DFT results

With PBEsol+DMFT, we obtain for SnNiZr4 (I422) a largest persistent d-electron local moment in the paramagnet of 0.076 μB, a largest equal-time local magnetic moment of any d shell of 1.035 μB and a mass enhancement m*/m of 1.049.

Calculations on L21 AlRu2Ta with PBEsol+DMFT yield a largest persistent d-electron local moment in the paramagnet of 0.057 μB and a largest equal-time local magnetic moment of any d shell of 1.436 μB.

Calculations on MoHf3N4 (I4/mmm) with PBEsol+DMFT yield a largest persistent d-electron local moment in the paramagnet of 0.351 μB, a largest equal-time local magnetic moment of any d shell of 1.635 μB and a mass enhancement m*/m of 1.209.

With PBEsol+DMFT, we obtain for Cr4MnCaSe8 (F-43m) (under uniaxial strain of +1% in the [111] direction) a largest persistent d-electron local moment in the paramagnet of 4.797 μB and a largest equal-time local magnetic moment of any d shell of 4.820 μB.

With PBEsol+DMFT, we obtain for Ir3Cr (Pm-3m) a largest persistent d-electron local moment in the paramagnet of 1.065 μB, a largest equal-time local magnetic moment of any d shell of 2.302 μB and a mass enhancement m*/m of 1.777.

Calculations on Al4CuIr2Ru (P4mm) with PBEsol+DMFT yield a largest persistent d-electron local moment in the paramagnet of 0.000 μB, a largest equal-time local magnetic moment of any d shell of 1.344 μB and a mass enhancement m*/m of 1.036.

Calculations on Co2Mn2YLaP4 (C222) with PBEsol+DMFT yield a largest persistent d-electron local moment in the paramagnet of 0.232 μB, a largest equal-time local magnetic moment of any d shell of 1.877 μB and a mass enhancement m*/m of 1.245.

With PBEsol+DMFT, we obtain for NiIrZrLi (F-43m) a largest persistent d-electron local moment in the paramagnet of 0.059 μB, a largest equal-time local magnetic moment of any d shell of 1.006 μB and a mass enhancement m*/m of 1.129.